Calculated properties

| Formula | Space group | Case | Theory | Remark | Formation energy from the elements [eV per atom] |
|---|---|---|---|---|---|
| Al2 Ca1 Pt1 Zn1 | I4mm | - | mBEEF | doubtful: it includes the strain energy of another functional's geometry | -0.73 |
| TiTa2Si5Ge | C2 | - | PBEsol | - | -0.58 |
| Pb8S4Te3Se | - | sheet | r2SCAN | - | -0.48 |
| Ho1 In3 | Pm-3m | - | PBEsol | - | -0.47 |
| As1 Nb3 P2 | Fdd2 | - | r2SCAN | doubtful: it includes the strain energy of another functional's geometry | -0.98 |
| Ba2 Ca1 La1 Te4 | P2/m | - | r²SCAN+SOC | - | -1.96 |
| LaY2Fe4Ni5 | C2 | - | BEEF-vdW | doubtful: it includes the strain energy of another functional's geometry | -0.20 |
| Ir1 Lu4 O12 Sc2 | P1 | - | HSE06 | - | -3.05 |
| Ba2 Se3 Sr2 Te1 | Pmmm | - | r2SCAN | - | -2.25 |
| Mo2 S1 Se2 Te1 | C2/m | two-dimensional crystal, layer number N = 1 | PET-MAD-S 1.6+D3(BJ) (machine-learned potential) | - | -0.61 |
| Pb4CdS2Te3 | Cm | - | PBEsol | - | -0.39 |
| Hf3 S3 Se2 Te1 | Cm | - | r²SCAN-L | doubtful: it includes the strain energy of another functional's geometry | -1.54 |
| Cl6 K1 Li1 Pd1 | P312 | - | HSE06 | - | -1.16 |
| Ge2 O1 S6 Sr2 Zn1 | P-421m | - | r2SCAN | - | -1.47 |
| Ti1 W3 | Fm-3m | - | HSE06 | doubtful: it includes the strain energy of another functional's geometry | -0.01 |
| Ba2 Cu2 O3 S1 | Fmmm | - | HSE06 | - | -1.30 |